Crystal  System  Functional  Remark  Result
oxygen interstitial near the heterointerface of an amorphous Al₂O₃ film on amorphous InGaZnO₄  3.9 Å into the amorphous InGaZnO4 from interface 1, bonded to 1 Ga + 2 O at charge +2, bonded to 1 Ga + 2 In at charge -2  DFT (r2SCAN)  one site in one model; the glass itself may hold the carrier; its depth differs with its charge; the same calculation in HSE06 missed its lab check  E(+1/0) − EV, with EV of amorphous InGaZnO₄ 0.27 eV
interstitial O near the interface of amorphous HfO2 on amorphous InGaZnO4  1.4 Å into the amorphous InGaZnO4 from interface 1, bonded to 1 O at charge +2, bonded to 1 Ga + 3 Zn at charge -2  hybrid DFT (HSE06)  one site in one model; a metastable level; the glass itself may hold the carrier; includes a wider rearrangement of the stack; the defect moves or rebonds away from this site; this method missed its lab check  E(0/-1) − EV, with EV of amorphous InGaZnO₄ 2.55 eV; conduction band minimum of amorphous InGaZnO₄ minus the (0/-1) charge transition level 0.07 eV; E(0/-1) − EV, with EV of amorphous HfO₂ 2.30 eV; conduction band minimum of amorphous HfO₂ minus the (0/-1) charge transition level 3.26 eV; E(-1/-2) − EV, with EV of amorphous InGaZnO₄ 1.86 eV; conduction band minimum of amorphous InGaZnO₄ minus the (-1/-2) charge transition level 0.77 eV